Simulation summary

| formula | symmetry | method | result |
|---|---|---|---|
| Zn7B36N36 | Cm | r2SCAN | density 2.33 g/cm³; energy above competing phases 85 meV/atom; cohesive energy 6.31 eV/atom; states at Fermi level 0.02 per eV per atom |
| Hf1 Mg1 Na2 Te4 | P2/m | r2SCAN | net magnetic moment 0.00 μB per atom |